Simulation summary

r²SCAN with semicore states gives an O atom (bonded to 1 Ga and 2 Zn at 1.86 to 1.94 Å) in amorphous indium gallium zinc oxide with an atomic ratio of In:Ga:Zn = 5:1:3 (quenched structure 2, no defects) (remark: such values missed their lab check; a learned potential made the glass) a quadrupole coupling C_Q of ¹⁷O of 5.12 MHz.
r2SCAN predicts that an O atom (bonded to 1 In, 1 Ga and 2 Zn; 2.91 Å from the defect) at interstitial H (charge -1; as a hydroxyl; nearest metals Ga at 2.4 Å, Zn at 2.7 Å, Ga at 2.9 Å, In at 3.1 Å and In at 3.2 Å) in amorphous In-Ga-Zn oxide (In:Ga:Zn = 1:3:2) (remark: such values missed their lab check; a learned potential made the glass; metals trap two of the electrons, and in HSE06 such forms are almost never as stable as charge +1; includes a lasting rearrangement of the glass) has a quadrupole coupling C_Q of ¹⁷O of -2.44 MHz and a field-gradient asymmetry η of 0.64.
r2SCAN predicts that an O atom (bonded to 2 In and 1 Ga; 3.91 Å from the defect) at interstitial H (charge -1; as H on metal; nearest metals In at 1.8 Å, In at 2.0 Å, Ga at 3.3 Å, Ga at 3.4 Å and Ga at 3.5 Å) in amorphous ternary oxide containing indium and gallium in a mole ratio of 3 to 1 (remark: such values missed their lab check; a learned potential made the glass; usually not the lowest form at this charge; includes a lasting rearrangement of the glass) has a quadrupole coupling C_Q of ¹⁷O of 5.22 MHz and a field-gradient asymmetry η of 0.45.
r2SCAN gives an O atom (bonded to 1 In, 2 Ga and 1 Zn; 3.46 Å from the defect) at interstitial H (charge +1; as a hydroxyl; nearest metals Ga at 2.6 Å, In at 2.6 Å, Zn at 2.6 Å, Zn at 2.9 Å and Ga at 3.2 Å) in non-crystalline InGaZnO4 (remark: such values missed their lab check; a learned potential made the glass; includes a lasting rearrangement of the glass; the sign means little, as η is near 1) a quadrupole coupling C_Q of ¹⁷O of -3.06 MHz and a field-gradient asymmetry η of 0.94.
HSE06 on r²SCAN geometries gives an O atom (neighbours Ga at 1.86 Å (which has 4 O), Ga at 1.95 Å (5 O), Ga at 1.99 Å (3 O); 2.07 Å from the defect) at an O vacancy holding two H (charge 0; as two H on metals; the missing O was bonded to 3 Ga; nearest metals Ga at 1.6 Å, Ga at 2.2 Å, Ga at 3.1 Å, Zn at 3.2 Å and Ga at 3.3 Å) in amorphous ternary oxide containing gallium and zinc in a mole ratio of 2 to 1 (remark: such values missed their lab check; a learned potential made the glass) a quadrupole coupling C_Q of ¹⁷O of 6.43 MHz and a field-gradient asymmetry η of 0.35.
HSE06 on r²SCAN geometries predicts that an O atom (bonded to 1 In and 2 Ga at 1.85 to 2.14 Å) in amorphous indium gallium zinc oxide with an atomic ratio of In:Ga:Zn = 1:4:1 (quenched structure 1, no defects) (remark: such values missed their lab check; a learned potential made the glass) has a quadrupole coupling C_Q of ¹⁷O of 5.95 MHz.
HSE06 on r²SCAN geometries gives an O atom (bonded to 2 In and 1 Ga at 1.86 to 2.13 Å) (the lower in coupling of 2 such) in amorphous In-Ga oxide (In:Ga = 2:1) (defect-free, quenched sample 1) (remark: such values missed their lab check; a learned potential made the glass) a quadrupole coupling C_Q of ¹⁷O of 4.75 MHz.
HSE06 on r²SCAN geometries gives an O atom (bonded to 1 In and 3 Zn; 3.26 Å from the defect) at an O vacancy (charge 0; the missing O was bonded to 1 In and 3 Zn; nearest metals In at 1.5 Å, Zn at 1.5 Å, Zn at 2.4 Å, Zn at 2.9 Å and In at 3.5 Å) in amorphous indium gallium zinc oxide with an atomic ratio of In:Ga:Zn = 5:1:6 (remark: such values missed their lab check; a learned potential made the glass; it may ionize in a larger cell) a quadrupole coupling C_Q of ¹⁷O of 2.49 MHz.
LAK on r²SCAN geometries gives an O atom (bonded to 3 In and 1 Ga; 2.42 Å from the defect) at an O vacancy (charge +2; the missing O was bonded to 3 In; nearest metals In at 2.1 Å, In at 2.2 Å, In at 2.3 Å, In at 3.2 Å and In at 3.3 Å) in amorphous indium gallium zinc oxide with an atomic ratio of In:Ga:Zn = 3:1:1 (remark: such values missed their lab check; a learned potential made the glass) a quadrupole coupling C_Q of ¹⁷O of -3.33 MHz.
LAK on r²SCAN geometries gives an O atom (bonded to 3 Ga; 2.96 Å from the defect) at interstitial H (charge -1; as a hydroxyl; nearest metals Ga at 2.5 Å, Ga at 2.5 Å, Ga at 2.7 Å, Ga at 3.0 Å and Ga at 3.1 Å) in amorphous In-Ga oxide (In:Ga = 1:5) (remark: such values missed their lab check; a learned potential made the glass; metals trap two of the electrons, and in HSE06 such forms are almost never as stable as charge +1; includes a lasting rearrangement of the glass; the sign means little, as η is near 1) a quadrupole coupling C_Q of ¹⁷O of -3.88 MHz.
r2SCAN gives an O atom (bonded to 4 In; 3.35 Å from the defect) at interstitial H (charge -1; as H on metal; nearest metals In at 1.8 Å, In at 1.9 Å, In at 3.2 Å, In at 3.3 Å and In at 3.4 Å) in non-crystalline In2O3 (remark: such values missed their lab check; a learned potential made the glass; usually not the lowest form at this charge; includes a lasting rearrangement of the glass) a quadrupole coupling C_Q of ¹⁷O of -4.27 MHz and a field-gradient asymmetry η of 0.39.
LAK on r²SCAN geometries predicts that an O atom (bonded to 1 In, 1 Ga and 1 Zn; 3.50 Å from the defect) at interstitial H (charge +1; as a hydroxyl; nearest metals Zn at 2.4 Å, Ga at 2.5 Å, In at 2.6 Å, In at 2.7 Å and In at 2.7 Å) in amorphous indium gallium zinc oxide with an atomic ratio of In:Ga:Zn = 2:1:1 (remark: such values missed their lab check; a learned potential made the glass) has a quadrupole coupling C_Q of ¹⁷O of 2.70 MHz.
LAK on r²SCAN geometries gives an O atom (neighbours Ga at 1.86 Å (which has 4 O), Ga at 1.96 Å (4 O), In at 2.27 Å (5 O), In at 2.57 Å (6 O); 2.08 Å from the defect) at an O vacancy (charge 0; the missing O was bonded to 1 In, 2 Ga and 1 Zn; nearest metals In at 1.7 Å, Ga at 2.0 Å, Zn at 2.1 Å, Ga at 2.2 Å and In at 3.7 Å) in amorphous indium gallium zinc oxide with an atomic ratio of In:Ga:Zn = 3:1:2 (remark: such values missed their lab check; a learned potential made the glass; it may ionize in a larger cell) a quadrupole coupling C_Q of ¹⁷O of 4.80 MHz and a field-gradient asymmetry η of 0.14.
r²SCAN with semicore states predicts that an O atom (bonded to 3 Ga at 1.86 to 1.89 Å) in amorphous In-Ga-Zn oxide (In:Ga:Zn = 1:2:1) (defect-free, quenched sample 4) (remark: such values missed their lab check; a learned potential made the glass) has a quadrupole coupling C_Q of ¹⁷O of 6.06 MHz.
r2SCAN predicts that an O atom (bonded to 2 In and 2 Zn; 2.80 Å from the defect) at an O vacancy (charge +2; the missing O was bonded to 4 Zn; nearest metals Zn at 2.4 Å, Zn at 2.5 Å, Zn at 2.6 Å, Zn at 2.6 Å and Zn at 3.3 Å) in amorphous ternary oxide containing indium and zinc in a mole ratio of 1 to 3 (remark: such values missed their lab check; a learned potential made the glass; includes a lasting rearrangement of the glass) has a quadrupole coupling C_Q of ¹⁷O of -2.22 MHz and a field-gradient asymmetry η of 0.13.
LAK on r²SCAN geometries predicts that an O atom (bonded to 2 In and 2 Ga; 3.18 Å from the defect) at interstitial H (charge -1; as a hydroxyl; nearest metals Zn at 2.4 Å, Ga at 2.5 Å, Ga at 2.6 Å, In at 2.8 Å and Ga at 2.8 Å) in amorphous In-Ga-Zn oxide (In:Ga:Zn = 2:1:2) (remark: such values missed their lab check; a learned potential made the glass; the structure isn't a minimum in HSE06; it may ionize in a larger cell; metals trap two of the electrons, and in HSE06 such forms are almost never as stable as charge +1; includes a lasting rearrangement of the glass) has a quadrupole coupling C_Q of ¹⁷O of -2.24 MHz.